Pt2AgZn (Pmmm), +2% biaxial strain in the (100) plane by optB88-vdW (remark: doubtful) -> strain-induced change in total energy 7.849 meV atom⁻¹
MnZr6Te2 (No. 189) by HSE06 -> largest atomic spin magnetic moment 3.288 Bohr magnetons
AgW3 (No. 10) by PBEsol -> V/N 15.9 Å^3/atom
ordered Hf0.25Zr0.75O2 (No. 115), +1.6% biaxial strain in the (001) plane by rev-vdW-DF2 (remark: doubtful) -> harmonic mean of the directional hole effective masses 1.465 m_e
AlIn2AsSb2 (No. 156), +1.6% biaxial strain in the (0001) plane by PBE -> strain-induced change in total energy 4.389 meV atom⁻¹, avg. in-plane stress (+ = tension) 1.345 GPa
In6P4SbAs (No. 8) by PBE0 -> computed VBM–CBM gap 1.57 eV
wurtzite CdSe, started as Cmc21 by PET-MAD-S 1.6 (machine-learned potential) -> energy relative to wurtzite -0.74 meV atom⁻¹
alpha-B, +3.6% shear strain between [1-100] and [0001] by PBE -> harmonic mean of the directional hole effective masses 0.281 m_e; vs measured: unstrained B (β-rhombohedral, R-3m): hole mass 1.8 m_e